Computed values

compound; case; method; remark; result
H interstitial in amorphous Ga-Zn-O (Ga:Zn = 2:1); N = 168 atoms, sample 1; HSE06 (relaxed in HSE06) + transition-state theory with r²SCAN prefactors; "a learned potential made the glass; the activation energy is too high, to judge by measurements"; "activation energy of the defect's diffusivity at charge +1, 100 to 400 °C 1.15 eV; log10 of the Arrhenius prefactor of the diffusivity in cm²/s for charge +1 between 100 and 400 °C -1.1"
missing oxygen atom in a low-density amorphous InGaZnO4 network of 4.75 g/cm³; N = 168 atoms, sample 4; HISS + transition-state theory with r²SCAN prefactors; "a learned potential made the glass; not checked against measurements; corrected for the glass's own relaxation"; "activation energy of the defect's diffusivity at charge +2, 100 to 400 °C 1.55 eV; log10 of the Arrhenius prefactor of the diffusivity in cm²/s for charge +2 between 100 and 400 °C -1.5"
interstitial H in amorphous In-Ga-Zn oxide (In:Ga:Zn = 1:3:2); 168-atom sample no. 4; HSE06 + transition-state theory with r²SCAN prefactors; "a learned potential made the glass; the activation energy is too high, to judge by measurements"; "activation energy of the defect's diffusivity at charge +1, 100 to 400 °C 1.25 eV; log10 of the Arrhenius prefactor of the diffusivity in cm²/s for charge +1 between 100 and 400 °C -1.4"
oxygen vacancy in amorphous In–Ga–Zn–O (In:Ga:Zn = 3:1:1); N = 168 atoms, sample 2; HISS + transition-state theory with r²SCAN prefactors; "a learned potential made the glass; not checked against measurements"; "activation energy of the defect's diffusivity at charge +2, 100 to 400 °C 1.60 eV; log10 of the Arrhenius prefactor of the diffusivity in cm²/s for charge +2 between 100 and 400 °C -1.4"
interstitial H in amorphous In-Ga-Zn-O with an In:Ga:Zn atomic ratio of 4:1:1; N = 174 atoms, sample 7; r²SCAN + transition-state theory; "a learned potential made the glass; the activation energy is too high, to judge by measurements; corrected for the glass's own relaxation"; "activation energy of the defect's diffusivity at charge +1, 100 to 400 °C 1.00 eV; log10 of the Arrhenius prefactor of the diffusivity in cm²/s for charge +1 between 100 and 400 °C -2.0"
H interstitial in amorphous Ga-Zn-O (Ga:Zn = 1:2); N = 156 atoms, sample 5; HSE06 (relaxed in HSE06) + transition-state theory with r²SCAN prefactors; "a learned potential made the glass; the activation energy is too high, to judge by measurements"; "activation energy of the defect's diffusivity at charge +1, 100 to 400 °C 1.37 eV; log10 of the Arrhenius prefactor of the diffusivity in cm²/s for charge +1 between 100 and 400 °C -1.8"
interstitial H in amorphous In-Ga-Zn-O with an In:Ga:Zn atomic ratio of 1:1:2; N = 162 atoms, sample 7; HSE06 + transition-state theory with r²SCAN prefactors; "a learned potential made the glass; the activation energy is too high, to judge by measurements; corrected for the glass's own relaxation"; "activation energy of the defect's diffusivity at charge +1, 100 to 400 °C 1.29 eV; log10 of the Arrhenius prefactor of the diffusivity in cm²/s for charge +1 between 100 and 400 °C -0.9"
an O vacancy in amorphous In-Ga-Zn oxide (In:Ga:Zn = 4:2:3); 168-atom sample no. 1; r²SCAN + transition-state theory; "a learned potential made the glass; not checked against measurements"; "activation energy of the defect's diffusivity at charge +2, 100 to 400 °C 1.31 eV; log10 of the Arrhenius prefactor of the diffusivity in cm²/s for charge +2 between 100 and 400 °C -1.9"
oxygen vacancy in amorphous In–Ga–Zn–O (In:Ga:Zn = 2:1:2); N = 161 atoms, sample 2; r²SCAN + transition-state theory; "a learned potential made the glass; not checked against measurements"; "activation energy of the defect's diffusivity at charge +2, 100 to 400 °C 1.31 eV; log10 of the Arrhenius prefactor of the diffusivity in cm²/s for charge +2 between 100 and 400 °C -1.3"
interstitial H in amorphous Ga2O3; 180-atom sample no. 5; HSE06 + transition-state theory with r²SCAN prefactors; "a learned potential made the glass; the activation energy is too high, to judge by measurements"; "activation energy of the defect's diffusivity at charge +1, 100 to 400 °C 1.38 eV; log10 of the Arrhenius prefactor of the diffusivity in cm²/s for charge +1 between 100 and 400 °C -1.3"
oxygen vacancy in amorphous In–Ga–Zn–O (In:Ga:Zn = 1:2:1); N = 171 atoms, sample 1; DD-PBE0 + transition-state theory with r²SCAN prefactors; "a learned potential made the glass; not checked against measurements"; "activation energy of the defect's diffusivity at charge +2, 100 to 400 °C 1.58 eV; log10 of the Arrhenius prefactor of the diffusivity in cm²/s for charge +2 between 100 and 400 °C -0.5"
missing oxygen atom in amorphous In-Ga oxide with an In-to-Ga atomic ratio of 1:2; N = 180 atoms, sample 7; HSE06 (relaxed in HSE06) + transition-state theory with r²SCAN prefactors; "a learned potential made the glass; not checked against measurements"; "activation energy of the defect's diffusivity at charge +2, 100 to 400 °C 1.98 eV; log10 of the Arrhenius prefactor of the diffusivity in cm²/s for charge +2 between 100 and 400 °C -0.8"
missing oxygen atom in amorphous In-Zn oxide with an In-to-Zn atomic ratio of 1:1; N = 162 atoms, sample 3; HISS + transition-state theory with r²SCAN prefactors; "a learned potential made the glass; not checked against measurements; the highest saddle's energy is only estimated"; "activation energy of the defect's diffusivity at charge +2, 100 to 400 °C 1.23 eV; log10 of the Arrhenius prefactor of the diffusivity in cm²/s for charge +2 between 100 and 400 °C -2.0"
oxygen vacancy in amorphous In–Ga–Zn–O (In:Ga:Zn = 3:1:2); N = 168 atoms, sample 6; HISS + transition-state theory with r²SCAN prefactors; "a learned potential made the glass; not checked against measurements; the highest saddle's energy is only estimated; corrected for the glass's own relaxation; a lower path may be missing"; "activation energy of the defect's diffusivity at charge +2, 100 to 400 °C 1.57 eV; log10 of the Arrhenius prefactor of the diffusivity in cm²/s for charge +2 between 100 and 400 °C -1.5"
missing oxygen atom in amorphous Ga-Zn oxide with an Ga-to-Zn atomic ratio of 1:1; N = 162 atoms, sample 7; DD-PBE0 + transition-state theory with r²SCAN prefactors; "a learned potential made the glass; not checked against measurements"; "activation energy of the defect's diffusivity at charge +2, 100 to 400 °C 1.85 eV; log10 of the Arrhenius prefactor of the diffusivity in cm²/s for charge +2 between 100 and 400 °C -0.6"
H interstitial in amorphous In-Ga-O (In:Ga = 2:1); N = 180 atoms, sample 2; HSE06 + transition-state theory with r²SCAN prefactors; "a learned potential made the glass; the activation energy is too high, to judge by measurements"; "activation energy of the defect's diffusivity at charge +1, 100 to 400 °C 1.12 eV; log10 of the Arrhenius prefactor of the diffusivity in cm²/s for charge +1 between 100 and 400 °C -1.6"
interstitial H in amorphous In-Ga-Zn oxide (In:Ga:Zn = 1:1:4); mean over samples; DD-PBE0 + transition-state theory with r²SCAN prefactors; "a learned potential made the glass; the activation energy is too high, to judge by measurements"; activation energy of the defect's diffusivity at charge +1, 100 to 400 °C 1.19 eV
oxygen vacancy in amorphous In–Ga–Zn–O (In:Ga:Zn = 2:1:1); N = 171 atoms, sample 7; DD-PBE0 + transition-state theory with r²SCAN prefactors; "a learned potential made the glass; not checked against measurements; corrected for the glass's own relaxation"; "activation energy of the defect's diffusivity at charge +2, 100 to 400 °C 1.28 eV; log10 of the Arrhenius prefactor of the diffusivity in cm²/s for charge +2 between 100 and 400 °C -1.4"
oxygen vacancy in amorphous In–Ga–Zn–O (In:Ga:Zn = 10:1:1); N = 177 atoms, sample 5; HISS + transition-state theory with r²SCAN prefactors; "a learned potential made the glass; not checked against measurements"; "activation energy of the defect's diffusivity at charge +2, 100 to 400 °C 1.36 eV; log10 of the Arrhenius prefactor of the diffusivity in cm²/s for charge +2 between 100 and 400 °C -1.4"
an O vacancy in amorphous In-Ga-Zn oxide (In:Ga:Zn = 5:1:6); 162-atom sample no. 6; r²SCAN + transition-state theory; "a learned potential made the glass; not checked against measurements"; "activation energy of the defect's diffusivity at charge +2, 100 to 400 °C 0.86 eV; log10 of the Arrhenius prefactor of the diffusivity in cm²/s for charge +2 between 100 and 400 °C -1.8"
interstitial H in amorphous In-Ga-Zn-O with an In:Ga:Zn atomic ratio of 5:1:3; N = 168 atoms, sample 3; DD-PBE0 + transition-state theory with r²SCAN prefactors; "a learned potential made the glass; the activation energy is too high, to judge by measurements"; "activation energy of the defect's diffusivity at charge +1, 100 to 400 °C 1.23 eV; log10 of the Arrhenius prefactor of the diffusivity in cm²/s for charge +1 between 100 and 400 °C -2.0"
missing oxygen atom in amorphous In-Zn oxide with an In-to-Zn atomic ratio of 1:3; N = 153 atoms, sample 3; HISS + transition-state theory with r²SCAN prefactors; "a learned potential made the glass; not checked against measurements"; "activation energy of the defect's diffusivity at charge +2, 100 to 400 °C 1.87 eV; log10 of the Arrhenius prefactor of the diffusivity in cm²/s for charge +2 between 100 and 400 °C -1.1"
oxygen vacancy in amorphous In–Ga–Zn–O (In:Ga:Zn = 2:3:1); N = 174 atoms, sample 8; r²SCAN + transition-state theory; "a learned potential made the glass; not checked against measurements; corrected for the glass's own relaxation"; "activation energy of the defect's diffusivity at charge +2, 100 to 400 °C 1.14 eV; log10 of the Arrhenius prefactor of the diffusivity in cm²/s for charge +2 between 100 and 400 °C -2.3"
interstitial H in amorphous In-Ga oxide (In:Ga = 3:1); 180-atom sample no. 6; HSE06 + transition-state theory with r²SCAN prefactors; "a learned potential made the glass; the activation energy is too high, to judge by measurements"; "activation energy of the defect's diffusivity at charge +1, 100 to 400 °C 0.92 eV; log10 of the Arrhenius prefactor of the diffusivity in cm²/s for charge +1 between 100 and 400 °C -2.7"
a-In2O3:H_i; N = 180 atoms, sample 4; HISS + transition-state theory with r²SCAN prefactors; "a learned potential made the glass; the activation energy is too high, to judge by measurements"; "activation energy of the defect's diffusivity at charge +1, 100 to 400 °C 1.37 eV; log10 of the Arrhenius prefactor of the diffusivity in cm²/s for charge +1 between 100 and 400 °C -1.2"
missing oxygen atom in amorphous Ga-Zn oxide with an Ga-to-Zn atomic ratio of 5:1; N = 174 atoms, sample 1; HISS + transition-state theory with r²SCAN prefactors; "a learned potential made the glass; not checked against measurements; corrected for the glass's own relaxation; a lower path may be missing"; "activation energy of the defect's diffusivity at charge +2, 100 to 400 °C 2.16 eV; log10 of the Arrhenius prefactor of the diffusivity in cm²/s for charge +2 between 100 and 400 °C -1.8"
interstitial H in amorphous In-Ga-Zn-O with an In:Ga:Zn atomic ratio of 1:4:1; N = 174 atoms, sample 7; HSE06 (relaxed in HSE06) + transition-state theory with r²SCAN prefactors; "a learned potential made the glass; the activation energy is too high, to judge by measurements"; "activation energy of the defect's diffusivity at charge +1, 100 to 400 °C 1.23 eV; log10 of the Arrhenius prefactor of the diffusivity in cm²/s for charge +1 between 100 and 400 °C -2.2"
interstitial H in amorphous In-Ga-Zn-O with an In:Ga:Zn atomic ratio of 2:1:3; N = 162 atoms, sample 4; HSE06 + transition-state theory with r²SCAN prefactors; "a learned potential made the glass; the activation energy is too high, to judge by measurements; the highest saddle's energy is only estimated"; "activation energy of the defect's diffusivity at charge +1, 100 to 400 °C 1.22 eV; log10 of the Arrhenius prefactor of the diffusivity in cm²/s for charge +1 between 100 and 400 °C -1.3"
interstitial H in amorphous In-Zn oxide (In:Zn = 1:2); 156-atom sample no. 6; DD-PBE0 + transition-state theory with r²SCAN prefactors; "a learned potential made the glass; the activation energy is too high, to judge by measurements"; "activation energy of the defect's diffusivity at charge +1, 100 to 400 °C 1.25 eV; log10 of the Arrhenius prefactor of the diffusivity in cm²/s for charge +1 between 100 and 400 °C -0.6"
missing oxygen atom in amorphous In-Ga oxide with an In-to-Ga atomic ratio of 1:1; N = 180 atoms, sample 1; HSE06 (relaxed in HSE06) + transition-state theory with r²SCAN prefactors; "a learned potential made the glass; not checked against measurements; the highest saddle's energy is only estimated"; "activation energy of the defect's diffusivity at charge +2, 100 to 400 °C 1.37 eV; log10 of the Arrhenius prefactor of the diffusivity in cm²/s for charge +2 between 100 and 400 °C -1.9"